crystal	space group	system	theory	V/N [Å^3/atom]
NbSnS₂Se₂	P3̄m1, #164	(0001)-plane biaxial strain: -2.4%	rVV10	22.4